DFT results

Formula & Symmetry & Functional & Mean atomic volume [Å^3/atom] \\
\hline
MgGeN2 & R-3m & PET-OMat-S+D3(BJ) (machine-learned potential) & 9.4 \\